First-principles data

## ZrMoNbN3 in P3m1
HSE06 results
bulk modulus: 322 GPa

## MgPd2Ga in Fm-3m
PET-OMAD-S (machine-learned potential) results
bulk modulus: 127 GPa

## NaIn2GaF6 in Fm-3m
LDA results
bulk modulus: 61 GPa

## Ba2ZrSnO6 in Fm-3m
r²SCAN results
bulk modulus: 163 GPa

## CaPtAs2O8 in C2/m
SevenNet-l3i5+D3(BJ) (machine-learned potential) results
bulk modulus: 68 GPa

## Mn2RhB2 in Cmmm
PET-OMat-S (machine-learned potential) results
bulk modulus: 185 GPa

## Ga3AlAs2Bi2 in P3m1
PBEsol results
bulk modulus: 52 GPa

## GaAl2P3 in Imm2
PET-MAD-S 1.6 (machine-learned potential) results
bulk modulus: 80 GPa

## Ag2Zn2AlInSe6 in P1
PET-MAD-S 1.6 (machine-learned potential) results
bulk modulus: 53 GPa

## In4NP2Bi in P3m1
PBEsol results
bulk modulus: 60 GPa

## Sc2InAlN4 in Pm
PBEsol results
bulk modulus: 142 GPa

## SrCa2Zn2 in Cmmm
MACE-MPA-0 (machine-learned potential) results
bulk modulus: 25 GPa

## ZrNbSi in Ima2
PET-MAD-S 1.6 (machine-learned potential) results
bulk modulus: 139 GPa

## CaMnSe2O8 in C2/m
CHGNet 0.3.0 (machine-learned potential) results
bulk modulus: 39 GPa

## Nb4B2SnGe in P-6m2
PBEsol results
bulk modulus: 179 GPa

## HfRuIrAl in F-43m
PBEsol results
bulk modulus: 230 GPa